crystal	space group	functional	remark	E − E_fcc [meV/atom]
hcp Ir	P63/mmc	DFT (PBEsol)	doubtful: it includes the strain energy of another functional's geometry	82.12